First-principles data

We ran DFT (LDA) on ScInAl$_2$O$_6$ (R3) and found that its enthalpy of mixing ΔH$_{mix}$ from the R3c end members InAlO$_3$ and ScAlO$_3$ is 5.081 meV atom⁻¹.